Within HSE06, the complex formed by a Si atom occupying an Al lattice site and an Y atom occupying an Al lattice site in AlN (spin-1/2 center with charge 0 and roughly C1 symmetry) is found to have a summed spin population Σρ(Al) of 0.23 electrons, a summed spin population Σρ(N) of 0.35 electrons, a summed spin population Σρ(Si) of 0.24 electrons and a summed spin population Σρ(Y) of 0.19 electrons.
Within DD-PBE0 on HSE06 geometries, the complex formed by a Ca atom occupying an Al lattice site and a Cl atom occupying an O lattice site in α-Al2O3 (q = +2, S = 1, approximate C1 symmetry) is found to have a summed spin population Σρ(Al) of -0.04 electrons, a summed spin population Σρ(Ca) of 0.03 electrons, a summed spin population Σρ(Cl) of 0.01 electrons and a summed spin population Σρ(O) of 2.00 electrons.